Simulation summary

LuZnPO (space group R-3m), -1.6% uniaxial strain along [1-100] by r2SCAN (remark: without LO-TO splitting) => top zone-centre optical mode 490 cm-1
CdPd5Se (space group No. 123), constrained to the Pd5InSe lattice by PBEsol => electrical resistivity at 300 K 21.9 μΩ cm